Simulation summary

1. aqueous conversion of [Ni(C4H5NO4)(H2O)3] (octahedral, triplet, ligand bound by 1 amine N and 2 carboxyl O) to [Ni(C4H5NO4)(H2O)4] (octahedral, triplet, ligand bound by 1 amine N and 1 carboxyl O), balanced by liquid water; ligand, in any protonation state: L-aspartate: r²SCAN-D4/SMD//B3LYP-D4 with no outer waters (remark: not checked against measurements) standard-state Gibbs free energy change (25 °C) 22.5 kJ mol⁻¹
2. the aqueous conversion of [MnF2(H2O)4] (octahedral, sextet) to [MnF2(H2O)3] (trigonal bipyramidal, sextet), balanced by liquid water: ωB97M-V/SMD//B3LYP-D4 with no outer waters (remark: not checked against measurements) standard-state Gibbs free energy change (25 °C) -1.0 kJ mol⁻¹
3. aqueous conversion of [Cu(C4H13N3)(H2O)]⁺ (roughly tetrahedral, singlet, ligand bound by 3 amine N) to [Cu(C4H13N3)]⁺ (T-shaped, singlet, ligand bound by 3 amine N), balanced by liquid water; ligand, in any protonation state: diethylenetriamine: ωB97M-V/SMD//B3LYP-D4 with no outer waters (remark: not checked against measurements) standard-state Gibbs free energy change (25 °C) -6.7 kJ mol⁻¹
4. aqueous conversion of [NbO(C2H4NO2)(OH)2(H2O)] (distorted octahedral, singlet, ligand bound by 1 amine N and 1 carboxyl O) to [NbO(C2H5NO2)(OH)3(H2O)] (octahedral, singlet, ligand bound by 1 carboxyl O, protonated at amine N), balanced by liquid water; ligand, in any protonation state: glycinate: r²SCAN-D4/SMD//B3LYP-D4 with no outer waters (remark: not checked against measurements) standard-state Gibbs free energy change (25 °C) 11.2 kJ mol⁻¹
5. aqueous conversion of [Cu(C6H15NO3)(H2O)]⁺ (roughly tetrahedral, singlet, ligand bound by 2 alcohol OH and 1 amine N, protonated at alcohol O and coordinated alcohol O ×2) to [Cu(C6H15NO3)(H2O)2]⁺ (tetrahedral, singlet, ligand bound by 1 alcohol OH and 1 amine N, protonated at alcohol O ×2 and coordinated alcohol O), balanced by liquid water; ligand, in any protonation state: triethanolamine: r²SCAN-D4/SMD//B3LYP-D4 with no outer waters (remark: not checked against measurements) standard-state Gibbs free energy change (25 °C) 20.9 kJ mol⁻¹
6. the aqueous conversion of [AsO2(C2H3O2)(OH)]⁻ (distorted tetrahedral, singlet, ligand bound by 1 carboxyl O) to [AsO(C2H3O2)(OH)3]⁻ (trigonal bipyramidal, singlet, ligand bound by 1 carboxyl O), balanced by liquid water; ligand, in any protonation state: acetate: ωB97M-V/SMD//B3LYP-D4 with no outer waters (remark: not checked against measurements) standard-state Gibbs free energy change (25 °C) 8.1 kJ mol⁻¹
7. aqueous conversion of [Zn(C2H2N3)(H2O)5]⁺ (octahedral, singlet, ligand bound by 1 ring N) to [Zn(C2H2N3)(H2O)4]⁺ (trigonal bipyramidal, singlet, ligand bound by 1 ring N), balanced by liquid water; ligand, in any protonation state: 1,2,4-triazole: r²SCAN-D4/SMD//B3LYP-D4 with no outer waters (remark: not checked against measurements) standard-state Gibbs free energy change (25 °C) 0.0 kJ mol⁻¹
8. aqueous conversion of [Sn(C2H3N3)(OH)(H2O)2]⁺ (seesaw, singlet, ligand bound by 1 ring N, protonated at ring N) to [Sn(C2H3N3)(OH)(H2O)]⁺ (trigonal pyramidal, singlet, ligand bound by 1 ring N, protonated at ring N), balanced by liquid water; ligand, in any protonation state: 1,2,4-triazole: ωB97M-V/SMD//B3LYP-D4 with 12 explicit outer waters and a learned potential's vibrations (remark: not checked against measurements; unsure by about 10 kJ/mol) standard-state Gibbs free energy change (25 °C) 8.0 kJ mol⁻¹
9. aqueous conversion of [Si(C9H6NO)(OH)3] (trigonal bipyramidal, singlet, ligand bound by 1 phenolic O and 1 ring N) to [Si(C9H6NO)(OH)3] (tetrahedral, singlet, ligand bound by 1 phenolic O), ligand, in any protonation state: 8-hydroxyquinolinate: LC-ωPBE-D3(BJ)/SMD//B3LYP-D4 with no outer waters (remark: not checked against measurements) standard-state Gibbs free energy change (25 °C) 2.9 kJ mol⁻¹
10. aqueous conversion of [SiO2F2]²⁻ (tetrahedral, singlet) to [SiOF2(OH)2]²⁻ (trigonal bipyramidal, singlet), equation balanced using liquid H2O: LC-ωPBE-D3(BJ)/SMD//B3LYP-D4 with no outer waters (remark: not checked against measurements) standard-state Gibbs free energy change (25 °C) 13.1 kJ mol⁻¹
11. aqueous conversion of [WO2(C2HO4)(C2H2O4)(OH)(H2O)] (distorted octahedral, singlet, ligand bound by 2 carboxyl O, protonated at carboxyl O ×3) to [WO2(C2HO4)(C2H2O4)(OH)] (octahedral, singlet, ligand bound by 3 carboxyl O, protonated at carboxyl O ×3), balanced by liquid water; ligand, in any protonation state: oxalate: ωB97M-V/SMD//B3LYP-D4 with no outer waters (remark: not checked against measurements) standard-state Gibbs free energy change (25 °C) -8.9 kJ mol⁻¹
12. the aqueous conversion of [Cu(H3SiO4)2(H2O)4] (octahedral, doublet, ligand bound by 2 O, protonated at O ×6) to [Cu(H3SiO4)2(H2O)3] (square pyramidal, doublet, ligand bound by 2 O, protonated at O ×6), balanced by liquid water; ligand, in any protonation state: silicate: PBE0-D3(BJ)/SMD//B3LYP-D4 with no outer waters (remark: not checked against measurements) standard-state Gibbs free energy change (25 °C) -13.7 kJ mol⁻¹
13. aqueous conversion of [Cu(C2HO4)(H2O)5]⁺ (octahedral, doublet, ligand bound by 1 carboxyl O, protonated at carboxyl O) to [Cu(C2HO4)(H2O)4]⁺ (square pyramidal, doublet, ligand bound by 1 carboxyl O, protonated at carboxyl O), balanced by liquid water; ligand, in any protonation state: oxalate: PBE0-D3(BJ)/SMD//B3LYP-D4 with no outer waters (remark: not checked against measurements) standard-state Gibbs free energy change (25 °C) -1.0 kJ mol⁻¹
14. aqueous conversion of [Cd(H2O)7]²⁺ (capped trigonal prismatic, singlet) to [Cd(H2O)5]²⁺ (trigonal bipyramidal, singlet), equation balanced using liquid H2O: r²SCAN-D4/SMD//B3LYP-D4 with no outer waters (remark: not checked against measurements) standard-state Gibbs free energy change (25 °C) 17.3 kJ mol⁻¹
15. aqueous conversion of [Cu(NH3)(H2O)4]²⁺ (square pyramidal, doublet) to [Cu(NH3)(H2O)5]²⁺ (octahedral, doublet), equation balanced using liquid H2O: r²SCAN-D4/SMD//B3LYP-D4 with no outer waters (remark: not checked against measurements) standard-state Gibbs free energy change (25 °C) -4.3 kJ mol⁻¹
16. the aqueous conversion of [Cu(OH)2(H2O)3] (square pyramidal, doublet) to [Cu(OH)2(H2O)2] (square planar, doublet), balanced by liquid water: ωB97M-V/SMD//B3LYP-D4 with no outer waters (remark: not checked against measurements) standard-state Gibbs free energy change (25 °C) -0.5 kJ mol⁻¹